Within dielectric-dependent PBE0, 4H-SiC covered by a-DyO0.91N0.39 (remark: a learned potential made the glass; 4f levels left out) is found to have a calculated insulator gap of 3.223 eV.
I4/mmm TiH2(112) deposited on F-43m TiPtSn(110) was studied in r2SCAN+rVV10 with HSE06 band edges (remark: this method failed a lab check: a barrier's change between two metals on one substrate), where its electron barrier equals 0.87 eV and its hole barrier equals 0.33 eV.
Ba in Ag at 750 K was studied in DFT-r2SCAN, where its free energy of segregation to grain boundaries equals -1.267 eV, its segregation energy at the deepest site equals -1.599 eV and its volume added per dissolved atom equals 26.129 Å³.
Within HSE06 with spin–orbit coupling, Al0.75Ga0.25Sb/In0.5625Al0.4375Sb on InAs0.625Sb0.375(001) is found to have an electron barrier from the first layer into the second of -0.140 eV, a hole barrier from the first layer into the second of -0.156 eV, a calculated first layer's gap of 1.223 eV and a calculated second layer's gap of 0.927 eV.
the interface of KNbO3 with SrHf0.5Sn0.5O3 grown on SrHf0.5Sn0.5O3(001) was studied in a dielectric-dependent hybrid with spin–orbit coupling (remark: this method failed a lab check: barrier for electrons), where its electron barrier from the first layer into the second equals 3.128 eV.
Fm-3m ScSb(100) on Cmc21 BaMgF4(010) was studied in r2SCAN+rVV10, where its shortest distance across equals 2.26 Å and its interface dipole equals 1.44 eV.
Within r2SCAN+rVV10 with HSE06 band edges, Ga(010)/Li2SiO3(100) (lithium metasilicate type) is found to have an electron barrier of 4.15 eV.
InP/In0.5Al0.5As on In0.5Al0.5As(001) was studied in HSE06 with spin–orbit coupling, where its electron barrier from the first layer into the second equals 0.222 eV, its hole barrier from the first layer into the second equals -0.167 eV, its calculated first layer's gap equals 1.389 eV and its calculated second layer's gap equals 1.444 eV.
a TiSi contact on Si(110), with interfacial In was studied in DFT-r2SCAN, where its interface energy equals 1.34 J/m².
Within r2SCAN+rVV10, P4/mmm MnIr(101) on C2/m Pt3Si(110) is found to have a work of separation of 4.44 J/m², a shortest distance across of 2.42 Å and a contact potential of -0.63 eV.
Fm-3m HfN(100) deposited on Aea2 Si2CN4(100) was studied in r2SCAN+rVV10 with HSE06 band edges (remark: this method failed a lab check: a barrier's change between two metals on one substrate), where its electron barrier equals 2.62 eV and its hole barrier equals 3.15 eV.
a Ni2Si contact on BeTe(001) was studied in DFT-r2SCAN, where its interface energy equals 1.72 J/m².
a P-3m1 Co2AlSi2(01-11)/P-4m2 InGaP2(100) [zincblende (110)] stack was studied in r2SCAN+rVV10, where its shortest distance across equals 2.30 Å and its interface dipole equals 0.06 eV.
Within r2SCAN+rVV10 with HSE06 band edges, a P-3m1 ZrS2(0001)/P-4m2 InGaSb2(112) [zincblende (110)] heterostructure is found to have a valence offset (film less substrate) of -1.48 eV and a conduction offset (film less substrate) of 0.08 eV.
a P6_3/mmc InGaO3(10-12)/F-43m ScPtSb(110) heterostructure was studied in r2SCAN+rVV10 with HSE06 band edges, where its valence offset (film less substrate) equals -3.92 eV and its conduction offset (film less substrate) equals -1.40 eV.
Within r2SCAN+rVV10, a Fm-3m CaF2(110)/Fd-3m Co3O4(110) stack is found to have a work of separation of 1.20 J/m², a shortest distance across of 1.96 Å and an interface dipole of -1.86 eV.
Within HSE06 with r2SCAN's spin-orbit shift, monolayer GaSe stacked on monolayer Sb2Te2Se is found to have a calculated lower sheet's gap of 0.762 eV and a calculated upper sheet's gap of 2.983 eV.
Within r2SCAN with hybrid band edges, 4H-SiC covered by a-Ta0.6Ho0.4O2.1 (remark: a learned potential made the glass; this method failed a lab check: barrier for electrons; 4f levels left out) is found to have an electron barrier of 0.352 eV.
Within r2SCAN+rVV10, Rh(111) on MgO(001) (rock salt structure) is found to have a spacing of 2.54 Å.
Pnma Cr3C(001) on Pbcn W2C(111) was studied in r2SCAN+rVV10, where its work of separation equals 5.50 J/m², its shortest distance across equals 1.97 Å and its contact potential equals 0.08 eV.
Fe(110)/NaF(110) (rock salt type) was studied in r2SCAN+rVV10 (remark: this method failed a lab check: a work of adhesion's change between two substrates), where its work of separation equals 0.85 J/m², its work of adhesion (at most twice the metal's surface energy) equals 0.85 J/m² and its contact angle equals 134 degrees.
Within r2SCAN+rVV10, a P4/mmm TaRu(101)/P4_12_12 TeO2(101) stack is found to have a shortest distance across of 1.86 Å and an interface dipole of 0.29 eV.
Within r2SCAN with hybrid band edges, GaN covered by a-Lu0.8Sc0.2O1.5 (remark: a learned potential made the glass) is found to have a hole barrier of 1.394 eV.
Within r2SCAN+rVV10, P-4m2 Ga2AsP(100) [zincblende (110)] on F-43m CuBr(110) (remark: not checked against measurements) is found to have a valence offset (film less substrate) of -0.32 eV and a conduction offset (film less substrate) of 0.20 eV.
Within DFT-r2SCAN, ZnZr deposited on a-ZrO2 (remark: a learned potential made the glass; this method failed a lab check: effective work function on HfO₂) is found to have an effective work function of 3.787 eV.
Within r2SCAN+rVV10, a P2/c InTaO4(010)/R-3m Bi2Se3(0001) stack is found to have a work of separation of 0.36 J/m², a shortest distance across of 2.96 Å and an interface dipole of 0.37 eV.
TaPt2 on ZnO(000-1) was studied in r2SCAN with HSE06 band edges (remark: this method failed its lab check), where its electron barrier equals 0.18 eV and its hole barrier equals 2.32 eV.
a P6_3/mmc Ru(0001)/F-43m BeSe(111)A stack was studied in r2SCAN+rVV10 (remark: this method failed a lab check: work of separation), where its work of separation equals 1.66 J/m².
Within r2SCAN+rVV10, Mg(0001)/MoTe2 monolayer is found to have a unrelaxed work of separation of 0.371 J/m², a spacing of 3.113 Å, a work function of the contact of 3.944 eV and a change of vacuum level on adding the sheet of 0.236 eV.
Within r2SCAN+rVV10 with HSE06 band edges, Al(110)/PdSe2 monolayer (remark: the sheet didn't stay whole; this method failed a lab check: a barrier's change between two contacts, against spectra) is found to have an electron barrier of 0.799 eV and a hole barrier of 1.446 eV.
Within DFT-HSE06, S in place of Si at the interface of PtSi(001) on Si(001) (0.84×10¹⁴ per cm²) (remark: another sort of site lies lower; an idealized interface; the same calculation in r2SCAN failed its lab check) is found to have an electron barrier of 0.59 eV and a hole barrier of 0.56 eV.
4H-SiC covered by a-TiZrO4 was studied in DFT-r2SCAN (remark: a learned potential made the glass), where its insulator density equals 4.289 g/cm³ and its insulator's optical permittivity equals 4.565.